Simulation summary

Task: estimate the PET-MAD-S 1.6 (machine-learned potential) result for monoclinic Cs₂Na₂Tl₂BiSb (space group Pm).
Answer: energy relative to the composition-weighted average of CsNaTlBi and CsNaTlSb in their R3m forms -0.041 meV per atom